DFT results

We ran MACE-MPA-0+D3(BJ) (machine-learned potential) on β-Si3N4 (P63/m) (started as P63/m) and found that its total energy with respect to the P31c structure is -8.99 meV per atom.